| Compound | Symmetry | System | Functional | Remark | Result |
|---|---|---|---|---|---|
| Hf4AgIn | C2/m | (100) facet, 5.8 Å thick | DFT (PBE) | - | vacuum work function 3.84 eV |
| Na2Au3 | Immm | (100) facet, 9.5 Å thick | PET-MAD-S 1.6 (machine-learned potential) | - | surface energy γ 0.66 J/m^2 |
| Ag3TaS2Te2 | Cmm2 | - | DFT (PBE) | - | effective mass of electrons 1.02 m_e |
| HfZrSSe3 | P3m1 | neutral Zr-on-Se antisite defect (site 2 of 3), 24 atoms per supercell | PBE+D3(BJ) | - | mean outward relaxation of the nearest neighbours around the defect -0.043 Å; largest displacement magnitude among host-lattice atoms 0.134 Å |
| TaWMoN3 | P3m1 | neutral N monovacancy (next to 3 Ta and 3 W), supercell size: 24 atoms, reference: pure elements | DFT (PBEsol) | doubtful: it includes the strain energy of another functional's geometry | formation energy 2.38 eV |
| HfIrSi2 | Pmn21 | (010) surface, 11.5 Å film | DFT (PBE) | - | vacuum work function 3.73 eV |
| Na2Ag3Cl5 | C2/m | - | DFT (PBEsol) | - | bulk modulus K 41 GPa |
| ScCd3 | P6_3/mmc | - | PET-OMat-S (machine-learned potential) | - | heat of formation -0.23 eV/atom |
| Ta2Si3C5 | P3m1 | - | LAK | - | density of states within about 0.4 eV of the Fermi energy 0.179 states/eV per atom |
| CaZn2Sb2 | - | (10-11)-cut slab, thickness ≈ 14 Å, Sn substituted for the outermost Zn | PBE+D3(BJ) | - | IP 3.67 eV |
| Sn | P6_3/mmc | - | DFT (LDA) | - | density of states within about 0.4 eV of the Fermi energy 0.065 states/eV per atom |
| ScNb | P-6m2 | (11-20) facet, 6.1 Å thick | PBEsol+SOC | - | density of states within about 0.2 eV of the Fermi energy 1.541 states/eV per atom |
| B2 NiAl | Pm-3m | (110) surface, 10.2 Å film | DFT (LDA) | doubtful: it includes the strain energy of another functional's geometry | surface energy γ 2.10 J/m^2 |
| WGeSi | I4mm | (100) facet, 4.9 Å thick | optB88-vdW | - | vacuum work function 4.83 eV |
| ordered BeSe0.25S0.75 | P-43m | - | DFT (PBE) | - | total (electronic + ionic) dielectric constant 7.5 |
| LaNiSi2 | Cmcm | (001) surface, 8.2 Å film | DFT (PBE) | - | surface energy γ 1.27 J/m^2 |